Computed values

| Crystal | Space group | Case | Functional | Vacuum work function [eV] |
|---|---|---|---|---|
| ZrCoSn | P-62m, hexagonal | (30-32) surface plane | r2SCAN | 4.11 |
| Mn3Fe2Si3 | P63/mcm | (10-12) surface | r2SCAN | 4.45 |
| Hf2NiP | P2_1/m, monoclinic | (10-1) surface plane, no spin | r2SCAN | 4.15 |
| Ti2Ge3 | Cmce | (021) surface | r2SCAN | 4.09 |